First-principles data

PBE gives Co6ZrHfB in No. 99 ((100) in-plane biaxial strain of -2.4%) a volume per atom of 11.7 Å³/atom. LDA predicts that BiIn2F in No. 129 ((001) in-plane biaxial strain of -1.6%) has a volume per atom of 24.0 Å³/atom. revTPSS predicts that Sn2CaSrO6 in No. 225 (under 5 GPa) has a volume per atom of 13.0 Å³/atom. r2SCAN gives Cd4SSe3 in P3m1 a volume per atom of 28.0 Å³/atom.